formula; symmetry; system; functional; remark; result
WSi2; I4/mmm, no. 139; C11b structure, in shear on (011) along [100], other stresses relaxed; PBEsol; "the same calculation in r2SCAN missed its lab check; in r2SCAN an instability sets in before the peak"; ideal shear strength (first peak of the true stress) 27.8 GPa
AlN; P63mc, no. 186; wurtzite structure, under a constant hydrostatic tension of 2 GPa, in shear on (0001) along [1-100], other stresses relaxed, stress and strain counted from the hydrostatic state; PBEsol; not checked against measurements; "ideal shear strength (first peak of the true stress) 19.2 GPa; engineering shear strain at the peak stress 28 %"
Pt; Fm-3m, no. 225; in shear on (111) along [1-10], other stresses relaxed; r2SCAN; "this method missed its lab check; a lower, probably false magnetic state was set aside; so low a stress is rough, and there may be a later peak; sensitive to the electronic smearing"; "ideal shear strength (first peak of the true stress) 1.25 GPa; ratio of the ideal strength to the shear modulus 0.027"
GaN; P63mc; ordered alloy with Cd on 1 of 8 Ga sites, wurtzite structure, neutral Ga7CdN8 cell of symmetry P3m1, in shear on (10-10) along [-12-10], other stresses relaxed; HSE06 on r²SCAN geometries; "not checked against measurements; earlier instabilities weren't tested"; ideal shear strength (estimated at r2SCAN's peak strain) 16.1 GPa
GaAs; F-43m, no. 216; periodically ordered alloy containing 1 P_As per 4 As lattice sites, neutral Ga4As3P cell of symmetry P-43m, in shear on (111) along [11-2], other stresses relaxed; PBEsol; "not checked against measurements; another distortion may set in much earlier; earlier instabilities weren't tested"; "ideal shear strength (first peak of the true stress) 5.34 GPa; engineering shear strain at the peak stress 28 %; change in the ideal shear strength from the pure host's 5.8 %"
AlRu; Pm-3m, no. 221; in shear on (123) along [-1-11], other stresses relaxed; RPBE; "the same calculation in r2SCAN missed its lab check; in r2SCAN an instability sets in before the peak"; ideal shear strength (first peak of the true stress) 15.0 GPa
Ge; Fd-3m, no. 227; periodically ordered alloy containing 1 Mg_Ge per 16 Ge lattice sites, neutral Ge15Mg cell of symmetry F-43m, in shear on (111) along [11-2], other stresses relaxed; RPBE; "not checked against measurements; earlier instabilities weren't tested"; "ideal shear strength (first peak of the true stress) 3.66 GPa; engineering shear strain at the peak stress 24.5 %; change in the ideal shear strength from the pure host's -25.9 %"
W; Im-3m, no. 229; in shear on (112) along [-1-11], other stresses relaxed; PBEsol; the same calculation in r2SCAN missed its lab check; ideal shear strength (first peak of the true stress) 18.3 GPa
Al; Fm-3m, no. 225; in shear on (111) along [11-2], other stresses relaxed; r2SCAN; "this method missed its lab check; in r2SCAN an instability sets in before the peak"; "ideal shear strength (first peak of the true stress) 4.15 GPa; ratio of the ideal strength to the shear modulus 0.102"
C; Fd-3m, no. 227; periodically ordered alloy containing 1 Ga_C per 16 C lattice sites, neutral C15Ga cell of symmetry F-43m, in shear on (111) along [11-2], other stresses relaxed; PBEsol; "not checked against measurements; earlier instabilities weren't tested"; "ideal shear strength (first peak of the true stress) 51.1 GPa; engineering shear strain at the peak stress 24.5 %; change in the ideal shear strength from the pure host's -45.7 %"
Si; Fd-3m; ordered alloy with B on 1 of 16 Si sites, neutral Si15B cell of symmetry F-43m, in shear on (111) along [11-2], other stresses relaxed; r2SCAN; "not checked against measurements; earlier instabilities weren't tested"; "ideal shear strength (first peak of the true stress) 9.64 GPa; engineering shear strain at the peak stress 35 %; change in the ideal shear strength from the pure host's 1.9 %"
ZrB2; P6/mmm; AlB2-type structure, in shear on (0001) along [2-1-10], other stresses relaxed; RPBE; "the same calculation in r2SCAN missed its lab check; in r2SCAN an instability sets in before the peak"; ideal shear strength (first peak of the true stress) 39.5 GPa